DFT results

| crystal | space group | case | theory | remark | result |
|---|---|---|---|---|---|
| inverse Heusler Mn2CoGa(110) surface | - | 8.0 Å thin film | DFT (PBEsol) | doubtful | magnetization M 1.10 μ_B/atom |
| Cs2NaLiTeSe | I212121 | - | DFT-LDA | - | mean atomic volume 31.9 Å3/atom |
| Cd8S3Se5 | P3m1 | neutral Se vacancy (site 1 of 5), 48-atom cell, from the pure elements | r2SCAN meta-GGA | - | ΔEf 3.09 eV |
| As1 Ni5 Te2 | I4/mmm | sheet, layer count 3 | HSE06+D3(BJ) | - | calculated bandgap 0.00 eV |